r²SCAN gives a (110)-oriented film of Rh₄Ir (thickness ≈ 8 Å, indexed as {210} in the underlying cubic cell, Co substituted for the outermost Rh) a work function of 4.5 eV.
r²SCAN predicts that a neutral zirconium-on-chromium antisite in C15 Cr₂Zr (chromium-rich, 24 atoms/cell) (remark: doubtful) has a defect formation energy of 0.6 eV.